First-principles data

Calculations on electron ionization of gaseous BF(NH2) with neutral loss of BF to leave NH2⁺ and 2 free electrons with B2GP-PLYP-D3(BJ)//ωB97X-D3(BJ) (remark: not checked against measurements) yield a thermochemical threshold at 0 K of 14.51 eV.
Calculations on Cl⁺ fragment ion production via e⁻ + WCl5(AsH3) → WCl4(AsH3) + Cl⁺ + 2e⁻ in the gas phase with PBE0-D3(BJ)//ωB97X-D3(BJ) (remark: not checked against measurements) yield a thermochemical threshold at 0 K of 15.64 eV.
With ωB97M-V//ωB97X-D3(BJ), we obtain for Cl⁻ formation from gaseous WCl3(OH) by electron-induced ion-pair dissociation, leaving WCl2(OH)⁺ (remark: not checked against measurements; a ground state's spin is unsure) a thermochemical threshold at 0 K of 7.88 eV.
With r2SCAN-D4//ωB97X-D3(BJ), we obtain for the gas-phase dissociative ionization e⁻ + TaMe → Ta + CH3⁺ + 2 e⁻ (remark: not checked against measurements; an atom's spin-orbit lowering may be too small) a thermochemical threshold at 0 K of 12.64 eV.
Calculations on the gas-phase dissociative electron attachment e⁻ + ZrCl3(dmp) → ZrCl2(dmp) + Cl⁻ (dmp: 3-dimethylaminopropyl) with B2GP-PLYP-D3(BJ)//ωB97X-D3(BJ) (remark: not checked against measurements) yield a thermochemical threshold at 0 K of 1.48 eV.
Calculations on the gas-phase ion-pair formation e⁻ + MoOCl(OtBu) → MoOCl⁻ + OtBu⁺ (rearranged) + e⁻ with r2SCAN-D4//ωB97X-D3(BJ) (remark: not checked against measurements; a ground state's spin is unsure) yield a thermochemical threshold at 0 K of 8.84 eV.
With PBE0-D3(BJ)//ωB97X-D3(BJ), we obtain for O⁻ formation from gaseous AsOCl2 by electron-induced ion-pair dissociation, leaving AsCl2⁺ (remark: not checked against measurements) a thermochemical threshold at 0 K of 10.54 eV.
Calculations on the ionizing electron–ZrCl3(OSiH3) collision in the gas phase that yields the ZrCl3 cation, a neutral SiH3O fragment and 2 free electrons with B2GP-PLYP-D3(BJ)//ωB97X-D3(BJ) (remark: not checked against measurements) yield a thermochemical threshold at 0 K of 13.68 eV.
Calculations on dissociative ionization of gaseous CrS3 by electron impact to give rearranged CrS2⁺, neutral S and 2 outgoing electrons with CCSD(T)//ωB97X-D3(BJ) (remark: not checked against measurements; a large triples correction) yield a thermochemical threshold at 0 K of 10.35 eV.
With ωB97M-V//ωB97X-D3(BJ), we obtain for the gas-phase ion-pair formation e⁻ + InHMe2 → InHMe⁺ + CH3⁻ + e⁻ (remark: not checked against measurements) a thermochemical threshold at 0 K of 8.91 eV.
With r2SCAN-D4//ωB97X-D3(BJ), we obtain for the gas-phase dissociative ionization e⁻ + SiF3(hfac) → SiF2(hfac)⁺ + F + 2 e⁻ (hfac: hexafluoroacetylacetonato) (remark: not checked against measurements) a thermochemical threshold at 0 K of 12.36 eV.
Calculations on the gas-phase dissociative electron attachment e⁻ + SiHFI2 → SiFI2⁻ + H with r2SCAN-D4//ωB97X-D3(BJ) (remark: not checked against measurements) yield a thermochemical threshold at 0 K of 0.60 eV.
Calculations on the gas-phase dissociative electron attachment e⁻ + SnF(dmamp) → Sn(dmamp)⁻ (rearranged) + F (dmamp: 1-dimethylamino-2-methyl-2-propoxo) with ωB97M-V//ωB97X-D3(BJ) (remark: not checked against measurements) yield a thermochemical threshold at 0 K of 5.11 eV.
Calculations on the gas-phase dissociative electron attachment e⁻ + WF2Cl2 → WFCl2 + F⁻ with r2SCAN-D4//ωB97X-D3(BJ) (remark: not checked against measurements) yield a thermochemical threshold at 0 K of 1.88 eV.
Calculations on the process e⁻ + MoBr(CO)2 → MoBr(CO)⁻ + CO (DEA, gas phase) with ωB97M-V//ωB97X-D3(BJ) (remark: not checked against measurements; a ground state's spin is unsure) yield a thermochemical threshold at 0 K of -0.22 eV.
Calculations on the gas-phase dissociative ionization e⁻ + V(NEtMe)2 → V(NEtMe)⁺ (rearranged) + NEtMe + 2 e⁻ with PBE0-D3(BJ)//ωB97X-D3(BJ) (remark: not checked against measurements) yield a thermochemical threshold at 0 K of 8.94 eV.
With CCSD(T)//ωB97X-D3(BJ), we obtain for the gas-phase dissociative ionization e⁻ + HNEtMe → CH2NHMe + CH3⁺ + 2 e⁻ (parent molecule: ethylmethylamine) a thermochemical threshold at 0 K of 13.27 eV.
Calculations on dissociative electron attachment to gas-phase ReF6 yielding ReF5⁻ + F with CCSD(T)//ωB97X-D3(BJ) (remark: not checked against measurements; some of this molecule's thresholds have a large triples correction) yield a thermochemical threshold at 0 K of 0.44 eV.
Calculations on the ionizing electron–MoCl5(SH) collision in the gas phase that yields the MoCl5 cation, a neutral SH fragment and 2 free electrons with ωB97M-V//ωB97X-D3(BJ) (remark: not checked against measurements) yield a thermochemical threshold at 0 K of 9.91 eV.
Calculations on the gas-phase ion-pair formation e⁻ + SiMe → Si⁺ + CH3⁻ + e⁻ with PBE0-D3(BJ)//ωB97X-D3(BJ) (remark: not checked against measurements) yield a thermochemical threshold at 0 K of 11.23 eV.
Calculations on the gas-phase ion-pair formation e⁻ + SiH(NH2) → SiH⁺ + NH2⁻ + e⁻ with PBE0-D3(BJ)//ωB97X-D3(BJ) (remark: not checked against measurements) yield a thermochemical threshold at 0 K of 11.94 eV.
Calculations on the gas-phase dissociative electron attachment e⁻ + Bi(SiH3) → Bi + SiH3⁻ with PBE0-D3(BJ)//ωB97X-D3(BJ) (remark: not checked against measurements) yield a thermochemical threshold at 0 K of 0.73 eV.
With ωB97M-V//ωB97X-D3(BJ), we obtain for the gas-phase dissociative electron attachment e⁻ + (SiMeCl2)2 → CH3SiCl2SiCl2CH2⁻ + H (parent molecule: 1,1,2,2-tetrachloro-1,2-dimethyldisilane) (remark: not checked against measurements) a thermochemical threshold at 0 K of 2.03 eV.
With B2GP-PLYP-D3(BJ)//ωB97X-D3(BJ), we obtain for the gas-phase dissociative electron attachment e⁻ + GeH2(NCMe) → GeH(NCMe)⁻ (as loosely held pieces) + H (NCMe: acetonitrile) (remark: not checked against measurements) a thermochemical threshold at 0 K of 2.00 eV.
With B2GP-PLYP-D3(BJ)//ωB97X-D3(BJ), we obtain for the gas-phase dissociative electron attachment e⁻ + InMeI2 → InMeI + I⁻ (remark: not checked against measurements) a thermochemical threshold at 0 K of -0.06 eV.
With B2GP-PLYP-D3(BJ)//ωB97X-D3(BJ), we obtain for the ionizing electron–GeH(OH)3 collision in the gas phase that yields the GeH(OH)2 cation, a neutral OH fragment and 2 free electrons (remark: not checked against measurements) a thermochemical threshold at 0 K of 11.93 eV.
Calculations on the gas-phase dissociative ionization e⁻ + InMe2(OSiMe3) → InMe(OSiMe3)⁺ + CH3 + 2 e⁻ with r2SCAN-D4//ωB97X-D3(BJ) (remark: not checked against measurements) yield a thermochemical threshold at 0 K of 8.80 eV.
With r2SCAN-D4//ωB97X-D3(BJ), we obtain for the ionizing electron–Ru(CO)3(PH3) collision in the gas phase that yields the Ru(CO)2(PH3) cation, a neutral CO fragment and 2 free electrons (remark: not checked against measurements) a thermochemical threshold at 0 K of 8.96 eV.
Calculations on the TaCl4⁺ + SiH3O⁻ channel in the electron-impact ion-pair dissociation of gas-phase TaCl4(OSiH3) with r2SCAN-D4//ωB97X-D3(BJ) (remark: not checked against measurements) yield a thermochemical threshold at 0 K of 8.60 eV.
Calculations on the gas-phase dissociative electron attachment e⁻ + InMe(OMe) → In(OMe) + CH3⁻ with ωB97M-V//ωB97X-D3(BJ) (remark: not checked against measurements) yield a thermochemical threshold at 0 K of 0.61 eV.
With r2SCAN-D4//ωB97X-D3(BJ), we obtain for electron-impact polar dissociation of Ga(OSiH3) gas to SiH3O⁻ + Ga⁺ (remark: not checked against measurements) a thermochemical threshold at 0 K of 7.98 eV.
With PBE0-D3(BJ)//ωB97X-D3(BJ), we obtain for the gas-phase dissociative ionization e⁻ + ZnMe(OtBu) → ZnMe + OtBu⁺ (rearranged) + 2 e⁻ (remark: not checked against measurements) a thermochemical threshold at 0 K of 9.55 eV.